Calculated properties

W on Pt's site at the 1/2⟨110⟩ 60° dislocation in cubic Pt in Fm-3m, cubic (b = 1/2⟨110⟩, line direction ⟨110⟩, slip plane (111), defect spacing of 8.3 Å along the line) was studied in r2SCAN on PBEsol geometries (remark: this method missed its lab check in other metals; only the best place tried, as it's hardly bound or is repelled), where its binding energy to the dislocation (positive = attractive) equals -0.01 eV.

Within HSE06 on r2SCAN geometries, F on N's site at the threading screw (c-type) dislocation in hexagonal GaN in P63mc, hexagonal (pure screw, b = [0001] along its own line, minimum-energy core found, single defect in a cell 10.4 Å long along the line) (remark: the same calculation in r2SCAN missed its lab check in Si) is found to have an Eb to the dislocation (Eb > 0 attractive), EF − E_VBM = 1.36 eV of 2.34 eV and an Eb to the dislocation (Eb > 0 attractive), EF − E_VBM = 3.07 eV of 4.34 eV.

Within DFT-PBEsol, Pd on Ir's site at the 1/2⟨110⟩ edge dislocation in cubic Ir in Fm-3m, cubic (b = 1/2⟨110⟩, line direction ⟨112⟩, slip plane (111), defect spacing of 9.4 Å along the line) (remark: the same calculation in r2SCAN missed its lab check in other metals) is found to have a binding energy to the dislocation (positive = attractive) of 0.45 eV.

Cr on Ta's site at the 1/2⟨111⟩ screw dislocation in cubic Ta in Im-3m, cubic (b = 1/2⟨111⟩, line direction ⟨111⟩, defect spacing of 8.5 Å along the line) was studied in DFT-PBEsol (remark: the same calculation in r2SCAN missed its lab check), where its binding energy to the dislocation (positive = attractive) equals 0.04 eV.

Sb on Ag's site at the 1/2⟨110⟩ edge dislocation in Ag in Fm-3m (Burgers vector 1/2⟨110⟩, line along ⟨112⟩, glide plane (111), one defect per 9.9 Å of line) was studied in RPBE on PBEsol geometries (remark: the same calculation in r2SCAN missed its lab check), where its binding energy to the dislocation (positive = attractive) equals 0.17 eV.

Ti on Al's site at the perfect basal screw dislocation in hexagonal AlN in P63mc, hexagonal (Burgers vector 1/3⟨11-20⟩, line along ⟨11-20⟩, core structure: shuffle set, in the middle of a six-membered ring, one defect per 12.4 Å of line) was studied in dielectric-dependent r2SCAN hybrid on r2SCAN geometries (remark: the same calculation in r2SCAN missed its lab check in Si), where its defect–dislocation binding energy for q = +1, positive for attraction equals 0.68 eV.

Interstitial N at the perfect screw dislocation in Ge in Fd-3m (Burgers vector 1/2⟨110⟩, line along ⟨110⟩, core structure: glide set, reconstructed with a double period, one defect per 16.1 Å of line) was studied in DFT (r2SCAN) (remark: this method missed its lab check in Si; the clean dislocation would itself be charged), where its defect–dislocation binding energy for q = -1, positive for attraction equals 1.96 eV.

Within HSE06 on r2SCAN geometries, N on C's site at the C core of the 30° Shockley partial in SiC in F-43m (Burgers vector 1/6⟨112⟩, line along ⟨110⟩, glide plane (111), core structure: glide set, with its core atoms paired along the line, one defect per 12.3 Å of line) (remark: the same calculation in r2SCAN missed its lab check in Si) is found to have an Eb to the dislocation (Eb > 0 attractive), EF − E_VBM = 0.53 eV of 0.40 eV and an Eb to the dislocation (Eb > 0 attractive), EF − E_VBM = 2.23 eV of 2.40 eV.